When a surface Al atom (bonded to 3 O, and to F of the adsorbate; 0.5 Å above the adsorbate-free surface's top heavy atom) beside the adsorbed product of the step WF5* → WF4* + F* (earlier: WF6 dissociates at its bond to F) on clean α-Al2O3(0001) (adsorbed at an areal density of 0.73/nm²) is calculated with HSE06 ΔSCF on r²SCAN+rVV10 geometries (remark: its lab check passed, but had no case like this; the product may have lower forms), the aluminum 2p3/2 core-electron binding energy shift (ΔCEBE) from the same level in the substrate is -1.00 eV.